compound	system	functional	remark	result
S-substituted amorphous InGaZnO4 (6.0 O/nm² replaced, initially bare surface)	reaction O(surface) + H2S(g) → S(surface) + H2O(g), 1.16 nm² cell	r²SCAN+rVV10	not checked against measurements; a rebuilt layer, which a real surface needn't reach; one patch of a glass that a learned potential made	mean ΔE_rxn from zero up to this coverage -1.05 eV; coverage-averaged reaction energy, 3.4 nm⁻² → this coverage -0.84 eV
siloxane-bridged (0001) surface of α-quartz SiO2, initially bare, after substitution of 2 F for each of 1.4 O atoms per nm²	reaction O(surface) + 2 HF(g) → 2 F(surface) + H2O(g), 1.44 nm² cell	HSE06//r²SCAN+rVV10	not checked against measurements	mean ΔE_rxn from zero up to this coverage -1.66 eV; coverage-averaged reaction energy, 0.7 nm⁻² → this coverage -1.59 eV
pristine GaN(10-10) after adsorption of 9.1 HF/nm²	reaction HF(g) → HF(surface, split or whole), 0.99 nm² cell	HSE06//r²SCAN+rVV10	not checked against measurements; a rebuilt layer, which a real surface needn't reach	mean ΔE_rxn from zero up to this coverage -1.93 eV; coverage-averaged reaction energy, 6.1 nm⁻² → this coverage -0.54 eV
initially bare Cu(100), after adsorbing 11.8 O per nm²	reaction O(g) → O(surface), 1.01 nm² cell	RPBE//r²SCAN+rVV10	r2SCAN+rVV10 missed its lab check; a rebuilt layer, which a real surface needn't reach	mean ΔE_rxn from zero up to this coverage -3.94 eV
initially bare Ag(100), after adsorbing 12.0 Cl per nm²	reaction HCl(g) → Cl(surface) + 1/2 H2(g), 1.33 nm² cell	RPBE//r²SCAN+rVV10	r2SCAN+rVV10 missed its lab check; a rebuilt layer, which a real surface needn't reach	mean ΔE_rxn from zero up to this coverage -0.08 eV
Br/Mo(110) with 14.3 Br atoms nm⁻² adsorbed on the originally clean surface	reaction HBr(g) → Br(surface) + 1/2 H2(g), 0.84 nm² cell	rev-vdW-DF2//r²SCAN+rVV10	r2SCAN+rVV10 missed its lab check; a rebuilt layer, which a real surface needn't reach	mean ΔE_rxn from zero up to this coverage -1.19 eV
initially bare MgO(100), after adsorbing 5.7 HCl per nm²	reaction HCl(g) → HCl(surface, split or whole), 1.41 nm² cell	r²SCAN+rVV10	not checked against measurements; a rebuilt layer, which a real surface needn't reach	mean ΔE_rxn from zero up to this coverage -1.39 eV; coverage-averaged reaction energy, 2.8 nm⁻² → this coverage -1.34 eV
initially bare α-Al2O3(0001), after replacing 0.7 O per nm² by 2 Cl each	reaction O(surface) + Cl2(g) → 2 Cl(surface) + 1/2 O2(g), 1.37 nm² cell	r²SCAN+rVV10	not checked against measurements	mean ΔE_rxn from zero up to this coverage -1.11 eV
H/W(110) with 1.2 H atoms nm⁻² adsorbed on the originally clean surface	reaction 1/2 H2(g) → H(surface), 0.85 nm² cell	rev-vdW-DF2//r²SCAN+rVV10	r2SCAN+rVV10 missed its lab check	mean ΔE_rxn from zero up to this coverage -0.71 eV
Ge(100) slab with HBr uptake of 3.1 molecules per square nanometre, built from the bare p(2×2) surface with buckled dimers	reaction HBr(g) → HBr(surface, split or whole), 1.28 nm² cell	r²SCAN+rVV10	this method missed its lab check on metals	mean ΔE_rxn from zero up to this coverage -2.19 eV; coverage-averaged reaction energy, 1.6 nm⁻² → this coverage -2.22 eV
reconstructed hydroxylated hexagonal La2O3(0001) (OH-terminated) with 10.0 OH/nm² replaced by Cl	reaction OH(surface) + HCl(g) → Cl(surface) + H2O(g), 1.20 nm² cell	rev-vdW-DF2//r²SCAN+rVV10	not checked against measurements; a rebuilt layer, which a real surface needn't reach	mean ΔE_rxn from zero up to this coverage -0.67 eV; coverage-averaged reaction energy, 7.5 nm⁻² → this coverage -0.57 eV
Cl/TiN(100) with 5.6 Cl atoms nm⁻² adsorbed on the originally clean surface	reaction Cl(g) → Cl(surface), 0.71 nm² cell	RPBE//r²SCAN+rVV10	not checked against measurements	mean ΔE_rxn from zero up to this coverage -3.28 eV